Calculated properties

Q: What does PBEsol on HSE06 geometries give for a defect pair of Ge on the Si site and O on the N site in β-silicon nitride (charge 0, spin 1/2, on the N site with 3 Si at a mean 1.73 Å, about Cs symmetry, nucleus: N with 3 Si at 1.75 to 1.76 Å, 2.55 Å from the atom with the most spin) (remark: this charge is never the stable one)?
A: The isotropic ¹⁴N hyperfine coupling a is 5.05 MHz, the axial ¹⁴N hyperfine coupling b (A∥ = a + 2b) is 3.48 MHz, the quadrupole coupling eQVzz/h of ¹⁴N is -1.76 MHz and the net spin on the atom (in its Voronoi cell) is 0.071 electrons.